Simulation summary

According to RPBE//rev-vdW-DF2, the reaction CH3CH2OH* → CH3CH2O* + H* on Mo(110) precovered with 8.9 Cl per nm² (1.12 nm² cell) (remark: not checked against measurements; the layer rearranges into a higher form than its reference, and a lower one may exist) has a reaction energy for separately adsorbed reactants and products of 0.68 eV.
At the r²SCAN+rVV10//rev-vdW-DF2 level, the reaction CH2CCHC* → CH2C* + CHC* on Ir(111) precovered with 3.9 O per nm² (1.03 nm² cell) (remark: not checked against measurements) shows a reaction energy for separately adsorbed reactants and products of 0.45 eV.